First-principles data

With vdW-DF-C09, we obtain for the orthorhombic barium cobaltite(100) surface (Cmcm) (5.7 Å film) a calculated E_gap of 0.00 eV.
With HSE, we obtain for the orthorhombic AuIn(001) surface (Cmcm) (12.8 Å film) a calculated E_gap of 0.00 eV. In the lab, bulk AuIn (phase not stated) shows a band gap of 0 eV (a metal, no gap).
Calculations on cubic CsInBr3 (Fm-3m) with r²SCAN yield a calculated E_gap of 0.98 eV.
With HISS+SOC, we obtain for triclinic WCr5 (P-1) a calculated E_gap of 0.00 eV.
With B3PW91, we obtain for tetragonal KInTe2 (I4/mcm) a calculated E_gap of 2.18 eV.
With HSE, we obtain for the tetragonal CaRuRhC2(100) surface (I-4m2) (11.1 Å film) a calculated E_gap of 0.00 eV.
With HSE, we obtain for orthorhombic Ga4Al2P4SbAs (Cmmm) a calculated E_gap of 0.00 eV.
Calculations on cubic LaRhSi (P213) with HSE12s+SOC yield a calculated E_gap of 0.00 eV. As measured, it has a band gap of 0 eV (cubic, a metal, no gap).